{"formula": "alpha-quartz silica", "case": "(10-10) facet, 11.4-Å-thick slab", "measured": "SiO2 (amorphous): ionisation energy = 9.4 eV", "xc": "WC", "ionization energy [eV]": 7.41}
{"formula": "thortveitite-type indium germanate", "sg": "C2/m, no. 12", "case": "(110) facet, 5.3-Å-thick slab", "xc": "DFT-LDA", "ionization energy [eV]": 7.48}
{"formula": "hexagonal-diamond Ge", "sg": "P63/mmc", "case": "(11-20) surface, 4.1 Å film, hydrogen-capped", "xc": "DFT (PBE)", "ionization energy [eV]": 5.38}
{"formula": "zinc-blende CdS", "sg": "F-43m", "case": "(110) surface, 4.1 Å film", "measured": "CdS (phase not stated): ionisation energy = 6.7 eV (single crystal, (110) face, 1x1 surface)", "xc": "WC", "ionization energy [eV]": 5.91}
{"formula": "w-boron nitride", "sg": "P6_3mc, no. 186", "case": "(11-20) facet, 7.6-Å-thick slab", "xc": "DFT (PBEsol)", "ionization energy [eV]": 6.67}
{"formula": "ordered MgS0.5Se0.5", "sg": "P3m1, no. 156", "case": "(11-20) facet, 10.4-Å-thick slab", "xc": "DFT (PBE)", "ionization energy [eV]": 6.29}
{"formula": "ZnHgSeTe", "sg": "R3m", "case": "(11-20) surface, 4.3 Å film", "xc": "PBEsol+D3", "ionization energy [eV]": 5.42}
{"formula": "BaLaGaO4", "sg": "I4mm", "case": "(100) surface, 9.9 Å film", "xc": "PBE0@PBE", "ionization energy [eV]": 5.93}
{"formula": "aluminum nitride", "case": "(10-10) facet, 8.1-Å-thick slab", "measured": "AlN (P63mc): ionisation energy = 9.5 eV (air-exposed epitaxial film, unchanged after sputter and anneal, synchrotron ARUPS)", "xc": "revTPSS", "ionization energy [eV]": 5.59}
{"formula": "ZrO2", "sg": "Pca21", "case": "(100) surface, 5.3 Å film", "xc": "AM05", "ionization energy [eV]": 7.00}
{"formula": "SnGePI", "sg": "Pmn21", "case": "sheet, 2 layers", "xc": "HSE06@PBE", "remark": "doubtful: the k-points may have missed a band edge, or a crossing of bands", "ionization energy [eV]": 5.40}
{"formula": "CdAs", "case": "(010) film, about 8 Å thick, with Bi for the outermost As", "xc": "DFT (PBE)", "ionization energy [eV]": 4.05}
{"formula": "CuPt-type GaAs0.5Sb0.5", "case": "(11-20) facet, 6.4-Å-thick slab", "xc": "DFT (PBE)", "ionization energy [eV]": 4.80}
{"formula": "ordered InTe0.5Se0.5", "sg": "Cm, no. 8", "case": "2D slab, 2 layers thick", "xc": "HSE06@PBE", "ionization energy [eV]": 5.65}
{"formula": "MgCdZnTe3", "sg": "P3m1, no. 156", "case": "(11-20) facet, 9.1-Å-thick slab", "xc": "PBEsol+D3", "ionization energy [eV]": 5.50}
{"formula": "SrGaAl2As", "sg": "P3m1", "case": "(11-20) surface, 4.2 Å film", "xc": "r2SCAN meta-GGA", "ionization energy [eV]": 4.02}